Simulation summary

crystal & space group & system & method & remark & work function [eV] \\
\hline
AgCu & #65 & (001) face, 9.6 Å film & PBEsol & - & 4.28 \\
ZrMnPt$_{2}$ & - & film with its surfaces parallel to the (100) planes, about 8 Å thick & r2SCAN & - & 4.38 \\
Ti$_{2}$Pd$_{3}$ & #63 & (100) face, 21.1 Å film & vdW-DF2 & - & 5.21 \\
BaMgAg & #129 & (100) face, 4.7 Å film & PBEsol & - & 2.30 \\
LaAg$_{3}$Al & #107 & (100) face, 6.4 Å film & r2SCAN+SOC & - & 3.44 \\
Co5NiGa6 & Cmmm & (010) surface, 12.0 Å film & PBEsol & - & 4.88 \\
TaSeTe & #156 & nanosheet, 2 layers & TM & doubtful & 4.74 \\
ordered Mg$_{2}$PtIn$_{0.5}$Al$_{0.5}$ & #187 & (11$\bar{2}$0) face, 11.2 Å film & PBEsol & - & 4.29 \\
Nb3Ga2C & P4132 & (001) surface, 7.0 Å film & r2SCAN+D3(BJ) & - & 3.82 \\
TaCo$_{3}$ & #139 & (100) face, 3.6 Å film & HSE06 & doubtful & 4.09 \\
LaIr$_{2}$Al$_{2}$ & #129 & (100) face, 12.8 Å film & HSE06 & - & 3.87 \\
Pt$_{4}$NiAg & #123 & (101) face, 10.7 Å film & PBEsol & - & 5.16 \\
Ti$_{2}$MoAu & #123 & (110) face, 6.8 Å film & r2SCAN & - & 4.36 \\
Rh$_{2}$ZnIn$_{2}$ & #127 & (100) face, 6.5 Å film & vdW-DF2 & - & 4.27 \\
SrGa$_{2}$Al & #62 & (010) face, 10.4 Å film & PBEsol & - & 3.70 \\
CaScCu$_{2}$Ga$_{2}$ & #164 & (11$\bar{2}$0) face, 8.6 Å film & HSE06 & - & 3.98 \\
Ti$_{4}$SbN$_{2}$S & #187 & (11$\bar{2}$0) face, 6.4 Å film & r2SCAN+D3(BJ) & - & 3.81 \\
Ti$_{3}$Cu$_{2}$Al$_{4}$ & #12 & (001) face, 6.8 Å film & HSE06 & - & 4.29 \\
Ag3O4 & - & (010) film, about 9 Å thick, with S for the outermost O & AM05 & doubtful & 5.61 \\
inverse Heusler Mn$_{2}$CoGa & - & (110) face, 6.0 Å film & HISS & doubtful & 4.52 \\
SnWMoS$_{6}$ & - & neutral Sn-on-S antisite defect (next to 2 Mo and 1 W) in a sheet, 27-atom cell & LAK & doubtful & 5.21 \\
RuPt$_{5}$ & #123 & (101) face, 8.0 Å film & HSE12 & - & 5.38 \\
Sc$_{2}$CoIn & #123 & (110) face, 4.5 Å film & PBEsol & - & 3.73 \\
MgRh2Si & Fm-3m & (110) surface, 10.5 Å film & r2SCAN+D3(BJ) & - & 4.37 \\
Ta2AlO6 & P42/mnm & (100) surface, 4.6 Å film & TASK & doubtful & 3.32 \\
MgZrSb & #129 & (100) face, 10.8 Å film & r2SCAN+rVV10 & - & 4.00 \\
Ba3CaMg & Cmcm & (010) surface, 12.1 Å film & HSE06 & - & 2.37 \\
Sc5AuAl4 & P4/mmm & (110) surface, 9.5 Å film & r2SCAN+SOC & - & 3.59 \\
Ba$_{3}$SiCl$_{2}$ & #71 & (100) face, 9.4 Å film & PBEsol & - & 2.21 \\
LaCo$_{4}$B$_{4}$ & #86 & (001) face, 3.8 Å film & MS-PBEl & - & 4.14 \\
Ag$_{2}$Al & #8 & (010) face, 5.8 Å film & r2SCAN & - & 4.23 \\
IrSnS4 & P2/m & sheet, 1 layer & rVV10 & - & 6.38 \\